Calculated properties

amorphous gallium zinc oxide with an atomic Ga:Zn ratio of 5:1, O atom (bonded to 2 Ga; to 3 Ga without the defect; 2.43 Å from the defect) at an O vacancy (charge 0; the missing O was bonded to 3 Ga; nearest metals Ga at 1.5 Å, Ga at 1.5 Å, Ga at 2.4 Å, Ga at 2.9 Å and Ga at 3.3 Å) by DFT-r2SCAN (remark: such values missed their lab check; a learned potential made the glass; the sign means little, as η is near 1) => oxygen-17 quadrupolar coupling C_Q -4.94 MHz, electric field gradient asymmetry parameter 1
α-Al$_{2}$O$_{3}$(0001) fluorinated with 5.1 nm⁻² terminal F and 5.1 nm⁻² bridging F, recoil ejection of AlF2 from the surface, outward-normal kick to the whole AlF$_{2}$ group incl. shared ligands, 2 Al-O and 2 F-Al bonds to the surface, Al 1.61 Å below the highest atom, 1.37 nm² cell, 0 K, one trajectory, 14.82 eV recoil by r²SCAN molecular dynamics => max. AlF$_{2}$ restoring force 6.79 eV/Å, vertical displacement of AlF$_{2}$ at maximum force 0.780 angstrom, off-normal angle of the AlF$_{2}$ trajectory as it gets clear of the surface 21 degrees, parallel kinetic energy E$_{∥}$ of AlF$_{2}$ on clearing the surface 0.26 eV, internal (rotational + vibrational) kinetic energy of the ejected AlF$_{2}$ as it comes clear 1.02 eV, slab kinetic energy as AlF$_{2}$ clears the surface 1.00 eV